DFT results

crystal & space group & case & method & remark & calculated electronic band gap [eV] & experiment \\
\hline
CrCsP$_2$S$_7$ & C2, no. 5 & - & PBEsol+DMFT & - & 1.55 & - \\
Al$_3$Ni$_2$Ru & P$\bar{3}$m1, no. 164 & - & mBEEF & - & 0.00 & - \\
SrBa$_2$In$_3$AsSb$_2$ & Amm2, no. 38 & - & PBEsol+D3(BJ) & - & 0.00 & - \\
HgMg$_5$S$_4$Te$_2$ & P3m1, no. 156 & - & TASK & - & 1.46 & - \\
KN$_3$ & R$\bar{3}$m, no. 166 & - & DFT-HSE06 & - & 5.47 & - \\
Pd$_9$CoFe$_2$ & P4/mmm, no. 123 & - & PBEsol+DMFT & - & 0.00 & - \\
Pb3Ge7 & I-4m2 & - & DFT (LDA) & - & 0.00 & - \\
Ga4As3Bi & P-43m & - & DFT-HSE06 & - & 0.31 & - \\
Ag$_2$LuLaO$_6$ & R32, no. 155 & - & DFT-HSE06 & - & 0.00 & - \\
2H-AlCuO$_2$ & P6$_3$/mmc, no. 194 & uniaxially strained by +1.6% along [11$\bar{2}$0] & GW (G0W0@PBEsol) & - & 3.07 & - \\
Sr$_2$CaNBi & P4/mmm, no. 123 & - & DFT (LDA) & doubtful: so small a gap may close between the k-points & 0.03 & - \\
C$_{11}$H$_{24}$Cl$_6$Ga$_2$Te$_2$ & P$\bar{1}$, no. 2 & - & MVS & - & 4.69 & - \\
Al$_4$As$_3$Sb & P$\bar{4}$m2, no. 115 & - & rSCAN & - & 1.38 & - \\
InYOS$_2$ & P4/nmm, no. 129 & - & RS-DDH & - & 2.31 & - \\
Zn$_4$MgSe$_4$Te & Imm2, no. 44 & -3.6% (001) biaxial strain & DFT-HSE06 & - & 2.10 & - \\
NbZrRuN$_2$ & R3m, no. 160 & -3% strain along the [0001] axis, no transverse cell relaxation & TM & - & 0.00 & - \\
YBaLiICl$_5$ & P1, no. 1 & - & DFT-HSE06 & - & 5.23 & - \\
Ga$_6$NP$_5$ & P3m1, no. 156 & under biaxial strain of +1% in the (0001) plane, other dimensions fixed & DFT-HSE06 & - & 0.42 & - \\
SnSe$_2$ & R$\bar{3}$m, no. 166 & uniaxially strained by +1% along [11$\bar{2}$0] & HSE03 & - & 0.92 & unstrained SnSe2 (P-3m1): band gap = 1.0 eV \\
C$_3$H$_{12}$GaN & R3m, no. 160 & - & rVV10 & - & 5.33 & - \\
Ti$_2$HfS$_6$ & P$\bar{3}$1m, no. 162 & - & evGW0@r2SCAN & - & 1.28 & - \\
CCl$_3$F$_3$Ge & C2/m, no. 12 & uniaxially strained by +3% along [100] & GW (G0W0@r2SCAN) & - & 8.81 & - \\
SnCaSrGeSe$_4$ & P2/m, no. 10 & - & TM & doubtful: the cells may differ in a second way, such as a distortion that only some of them made, so their differences needn't come from the stated change & 0.91 & - \\
Ag$_4$Be$_2$SiGeS$_8$ & Amm2, no. 38 & - & DFT-HSE06 & - & 2.09 & - \\